According to r2SCAN+rVV10 with HSE06 band edges, CuAlSe₂(110) grown on TlCl(110), coincidence cell 2 has an E_v(film) - E_v(substrate) of 1.31 eV and an E_c(film) - E_c(substrate) of 1.35 eV. According to r2SCAN+rVV10, ZnPdF₆(0001) with an Au(111) overlayer has a shortest nearest-neighbor distance across the interface of 2.63 Å and an interface dipole potential of -3.06 eV. At the r2SCAN+rVV10 level, Ba₃P₄(010) with a Ba₂ZnN₂(001) overlayer shows a work of separation W_sep of 0.653 J m-2, a shortest nearest-neighbor distance across the interface of 2.50 Å and an interface dipole potential of -0.308 eV. At the DFT-r2SCAN level, an Au₃Sn gate electrode on a-Al₂O₃ (remark: a learned potential made the glass; this method failed a lab check: effective work function on HfO₂) shows an effective work function of 4.55 eV. At the r2SCAN+rVV10 with HSE06 band edges level, KCl(110) grown on Mg₂PN₃(100) shows an E_v(film) - E_v(substrate) of -3.41 eV and an E_c(film) - E_c(substrate) of -1.97 eV. According to r2SCAN+rVV10, PdSe₂(001) with a MoSe₂(0001) overlayer has a work of separation W_sep of 0.347 J m-2, a shortest nearest-neighbor distance across the interface of 3.36 Å and an interface dipole potential of 0.0168 eV. At the r2SCAN+rVV10 level, I41/amd YSi2(001) on Fm-3m TaN(100) shows a work of separation W_sep of 1.85 J m-2, a shortest nearest-neighbor distance across the interface of 2.32 Å and a work function of the film minus that of the substrate of 1.43 eV. At the DFT-r2SCAN level, a CdLu gate electrode on a-Al₂O₃ (remark: a learned potential made the glass; this method failed a lab check: effective work function on HfO₂) shows an effective work function of 3.43 eV. According to r2SCAN+rVV10, InPO₄(001) with a GeSe(100) overlayer has a shortest nearest-neighbor distance across the interface of 1.85 Å. According to r2SCAN+rVV10 with HSE06 band edges, LaTaO₄(100) grown on hexagonal Si₃N₄(101̄0) has an E_v(film) - E_v(substrate) of -2.93 eV and an E_c(film) - E_c(substrate) of -3.72 eV. According to r2SCAN+rVV10, HfS₂(0001) with an AgAlTe₂(101) overlayer has a work of separation W_sep of 0.187 J m-2, a shortest nearest-neighbor distance across the interface of 3.50 Å and an interface dipole potential of -0.121 eV. According to r2SCAN+rVV10, MoO₃(100) with a Zr₉S₂(110) overlayer (remark: this method failed a lab check: work of separation) has a work of separation W_sep of 5.17 J m-2. At the HSE06 + spin-orbit coupling level, the InAs/InAlAs (In fraction 0.625) heterojunction, coherently strained to (001)-oriented In₀.₈₁Al₀.₁₉As shows an E_c(second layer) - E_c(first layer) of 0.491 eV, an E_v(first layer) - E_v(second layer) of 0.196 eV, a calculated band gap of the first layer of 0.313 eV and a calculated band gap of the second layer of 0.999 eV. According to r2SCAN+rVV10, V₂O₅(001) with an InN(0001)A overlayer has a work of separation W_sep of 1.49 J m-2 and a shortest nearest-neighbor distance across the interface of 1.39 Å. According to r2SCAN+rVV10 with HSE06 band edges, I-43m Li3NbO4(100) on Fd-3m Si(100) has an E_v(film) - E_v(substrate) of -3.96 eV and an E_c(film) - E_c(substrate) of 0.405 eV. At the r2SCAN+rVV10 level, Sr₃Sn₂O₇(100) with a MgGeAs₂(100) overlayer shows a work of separation W_sep of 1.09 J m-2, a shortest nearest-neighbor distance across the interface of 1.85 Å and an interface dipole potential of 2.31 eV. According to r2SCAN+rVV10, InSe(0001) (P6₃/mmc) with a PrPt₂(111) overlayer has a shortest nearest-neighbor distance across the interface of 2.46 Å and an interface dipole potential of -2.53 eV. According to HSE06 + spin-orbit coupling, the SiGe (Ge fraction 0.6875)/SiGe (Ge fraction 0.25) heterojunction, coherently strained to (001)-oriented Si has an E_c(second layer) - E_c(first layer) of -0.169 eV, an E_v(first layer) - E_v(second layer) of 0.454 eV, a calculated band gap of the first layer of 0.651 eV and a calculated band gap of the second layer of 0.935 eV. At the r2SCAN+rVV10 level, monolayer WSi2N4 on ZrC(100) shows an energy per unit area to separate the interface into unrelaxed slabs of 0.400 J m-2, an interface distance d of 3.35 Å, a contact work function of 4.00 eV and a sheet-induced vacuum level shift of -0.411 eV. At the r2SCAN+rVV10 with HSE06 band edges level, NaBr(100) grown on BaZrN₂(001) shows an E_v(film) - E_v(substrate) of -2.38 eV and an E_c(film) - E_c(substrate) of 0.978 eV. In experiments on the interface of Ge with CdS, the valence band offset is 1.75 eV (Ge's edge is the higher, amorphous Ge on cleaved CdS, photoemission). At the HSE06 + spin-orbit coupling level, the Ge/CdS heterojunction, coherently strained to (110)-oriented In₀.₁₈₇₅Al₀.₁₈₇₅Ga₀.₆₂₅As shows an E_v(first layer) - E_v(second layer) of 1.89 eV, a calculated band gap of the first layer of 0.436 eV and a calculated band gap of the second layer of 2.07 eV. According to r2SCAN+rVV10, P42/mnm IrO2(100) on I-42d CuGaS2(110) (remark: this method failed a lab check: work of separation) has a work of separation W_sep of 1.17 J m-2. According to r2SCAN+rVV10 with HSE06 band edges, HfPdSn(110) grown on ZnTe(110) has an E_v(film) - E_v(substrate) of 1.19 eV and an E_c(film) - E_c(substrate) of -0.266 eV. According to DFT-r2SCAN, TaW in Fd-3m has a calculated band-gap energy of 0.00 eV.